Calculated properties

r2SCAN+rVV10 predicts that a (110)-oriented surface of Ti6ON2 (#136) has a surface energy γ of 2.66 J m-2.
DFT-r2SCAN gives a (10-2)-oriented surface of Ba6RhAu3 (#14) a surface energy γ of 0.45 J m-2.
DFT-r2SCAN predicts that a (22-1)-oriented surface of Cu8In7GaSe8S8 (#5) has a surface energy γ of 0.46 J m-2.
DFT-r2SCAN predicts that the (310) surface of Cd3ZnSe4 (P-43m) (remark: perhaps lowered by a distortion) has a surface energy γ of 0.50 J m-2.